First-principles data

free-standing monolayer 1T-HfSe2
functional: HSE06 hybrid DFT
remark: such values missed their lab check
VBM relative to the vacuum level: -6.14 eV

RuO4 adsorbed on a bare Cu2O(111) slab, coverage 0.81 per nm², intact
functional: r²SCAN+rVV10
remark: partly dissociated, with a bond stretched by over 18%; a bond of the surface opens
closest bonding distance of adsorbate O to surface Cu: 1.84 Å
closest bonding distance of adsorbate Ru to surface O: 2.16 Å
largest Ru-O bond length change, adsorbed minus free molecule: 0.317 Å

amorphous phase of SiO2, reaction Si-O + CH3OH → Si-OCH3 + H-O of one molecule with one Si-O bond, at one 1.63 Å bond picked for a low transition state, with the attacked Si bonded to 4 O, and the leaving O to 2 Si at an angle of 125° to the bond
functional: transition-state theory on r²SCAN+rVV10
remark: not checked against measurements; a learned potential made the glass; no tunnelling or back reaction
pre-exponential factor including the ZPE term at 25 °C (log10 of the value in s⁻¹): 14.8
common logarithm of the rate constant in s⁻¹ at T = 400 °C, given a molecule neighboring the bond: 10.0
log10 of the rate in s⁻¹, normalized per bond, at the equilibrium gas loading for 1 bar and 400 °C: 2.4
pre-exponential factor including the ZPE term at 400 °C (log10 of the value in s⁻¹): 13.7
common logarithm of the rate constant in s⁻¹ at T = 900 °C, given a molecule neighboring the bond: 11.2
log10 of the rate in s⁻¹, normalized per bond, at the equilibrium gas loading for 1 bar and 900 °C: 3.3

clean monoclinic HfO2(001), ordered monolayer of the amine C4H11N (R-NH2 → RNH2*, R = butyl), 2.53 molecules per nm², 2 per cell
functional: BEEF-vdW on rev-vdW-DF2 geometries
remark: this kind of calculation missed its lab check; such changes were mostly too negative; includes a rearrangement of the surface
coating-induced vacuum level shift without band bending: -1.85 eV